Calculated properties

At the PBE level, Ti₂Ta₂Si₃Ge [Pmmm] ((1+1) SL) shows a calculated electronic band gap of 0.00 eV.

According to TPSS, ScLiSeS [P-6m2] ((1+1) SL) has a calculated electronic band gap of 0.97 eV.

At the HSEsol level, a two-dimensional crystal of GaInSeTe (bilayer, 180° twist, Te on top of Se) shows a calculated electronic band gap of 1.80 eV.

According to PBE+D3(BJ), a two-dimensional crystal of NbNBr (bilayer, parallel stacking, Br over Nb) has a calculated electronic band gap of 0.00 eV.

According to HSE06@PBE, Sr2Ca2As2O [Cmm2] (2 + 2 superlattice) has a calculated electronic band gap of 2.06 eV.

According to LDA, tungstic oxide [R-3c] has a calculated electronic band gap of 0.74 eV. Experimentally, WO3 (phase not stated) has a band gap of 2.8 eV (indirect, approximate).

According to HSE06, BaSrTi2O6 [Pmma] (2 + 2 superlattice) has a calculated electronic band gap of 3.22 eV. When Ba0.5Sr0.5TiO3 (alloy, Pm-3m) is measured, the optical gap is 3.05 eV (film, spin-coated at 5500 rpm on Si(100), annealed 850 C, reflectance Tauc plot).

According to PBEsol, gallium mononitride has a calculated electronic band gap of 1.90 eV. In experiments on GaN (P63mc), the band gap is 3.4 eV (bulk).

At the HSE06@PBE level, cesium palladium platinum carbide (Cs₄PdPtC₄) [P-3m1] ((2+2) SL) shows a calculated electronic band gap of 2.43 eV.

At the r²SCAN level, dicesium selenide [Fm-3m] shows a calculated electronic band gap of 2.16 eV.

At the PBE+D3 level, In2GaAlAs2P2 [Cm] (2 + 2 superlattice) shows a calculated electronic band gap of 0.60 eV.

At the PBE level, cubic strontium titanium oxide [Pm-3m] shows a calculated electronic band gap of 1.82 eV. In experiments on it, the band gap is 3.25 eV (cubic perovskite).

According to LDA, a sheet of WSSe (two layers, parallel, Se over a hollow) has a calculated electronic band gap of 1.02 eV.

At the PBEsol level, NbTaAsP [Pmm2] ((4+4) SL) shows a calculated electronic band gap of 0.00 eV.

According to GW (G₀W₀@PBE), titanium platinum silicide (TiPtSi) [F-43m] has a calculated electronic band gap of 1.28 eV.

According to HSE03, Si₄C₂SnGe [Pm] ((1+1) SL) has a calculated electronic band gap of 0.64 eV.

At the GLLB-SC level, ZnCd₂Se₂Te [Imm2] shows a calculated electronic band gap of 1.05 eV.

According to HSE03, a two-dimensional crystal of GeBiSbS₄ (bilayer, 180° twist, S on top of Ge) (remark: doubtful: the step to a band edge, which was taken from another method's bands, may not hold here) has a calculated electronic band gap of 0.00 eV.

At the HSE06@PBE level, Ba₂F₂IBr [P4mm] ((1+1) SL) shows a calculated electronic band gap of 5.39 eV.

At the HSE06 level, HfGeSi₄C₆ [P3m1] ((2+2) SL) shows a calculated electronic band gap of 1.21 eV.

At the optB88-vdW level, ScYInGaN4 [R3m] (1 + 1 superlattice) shows a calculated electronic band gap of 0.98 eV.

At the r²SCAN+D4 level, a two-dimensional crystal of indium gallium sulfide (InGaS₂) (bilayer, parallel stacking, S over Ga) shows a calculated electronic band gap of 1.89 eV.

According to HSE06, sodium lithium telluride (NaLiTe) [P4/nmm] has a calculated electronic band gap of 3.16 eV.

According to PBE, a sheet of CdSiSeTe2 has a calculated electronic band gap of 0.00 eV.

At the r²SCAN+D4 level, a two-dimensional crystal of Sb₂Se₂Te (2L, θ = 180°, Se atop Se) shows a calculated electronic band gap of 0.48 eV.

At the LDA level, silver aluminum ditelluride [P3m1] shows a calculated electronic band gap of 0.00 eV. Experiment gives AgAlTe2 (chalcopyrite, I-42d) a band gap of 2.27 eV (300 K).

At the PW91 level, Nb3Sb [Pm-3n] shows a calculated electronic band gap of 0.00 eV. When it is measured, the band gap is 0 eV (A15, a metal, no gap).

According to GW (G₀W₀@PBEsol), Al₂SbAs [P-4m2] ((1+1) SL) has a calculated electronic band gap of 1.25 eV.

At the HSE06 level, a two-dimensional crystal of indium(II) sulfide (bilayer, parallel stacking, S over S) shows a calculated electronic band gap of 2.41 eV.

At the HSE06@PBE level, a two-dimensional crystal of GaInSSe (bilayer, 180° twist, Se on top of Ga) shows a calculated electronic band gap of 1.97 eV.

At the PBEsol level, CoPtNi₂Cu₂ intermetallic [P3m1] ((1+1) SL) shows a calculated electronic band gap of 0.00 eV.

According to HSE06, Cd₂TeSe [P3m1] has a calculated electronic band gap of 0.84 eV.